We ran r²SCAN+rVV10 on the etch step (*Si)2SiBr2 → the surface without it + SiBr2(g) (SiBr2 leaving; once the site has reacted with 1 HBr) on Si(111), with one H on each top Si atom (1.15 nm² cell) (remark: the saddle may be that of another motion) and found that its Si-Si distance at the transition state (a bond that the reaction breaks, shorter of two) is 3.98 Å and its Si-Si distance at the transition state (a bond that the reaction breaks, longer of two) is 4.83 Å.